We ran vdW-DF2 on BaAu₂Si₂ (barium gold silicide) (space group I4/mmm) and found that its elastic tensor component C33 is 94.97 GPa, its elastic tensor component C44 is 33.96 GPa, its ν_H is 0.353, its polycrystalline longitudinal sound velocity is 3.213 km/s, its polycrystalline shear wave velocity is 1.533 km/s and its Debye temperature (elastic) is 177.2 K.
When anti-rutile Ti₂N is calculated with PBEsol, the elastic tensor component C33 is 458.3 GPa, the elastic tensor component C44 is 148.4 GPa and the ν_H is 0.256.
We ran PBEsol on ZnMg₃S₃Te (space group R3m) and found that its elastic tensor component C33 is 88.18 GPa, its elastic tensor component C44 is 15.72 GPa, its ν_H is 0.350, its polycrystalline longitudinal sound velocity is 5.019 km/s, its polycrystalline shear wave velocity is 2.413 km/s and its Debye temperature (elastic) is 280.1 K.
We ran PBEsol on MoSi₃C₄ (space group P3m1) and found that its elastic tensor component C33 is 511.8 GPa, its elastic tensor component C44 is 108.4 GPa, its ν_H is 0.238, its polycrystalline longitudinal sound velocity is 9.767 km/s, its polycrystalline shear wave velocity is 5.724 km/s and its Debye temperature (elastic) is 852.1 K.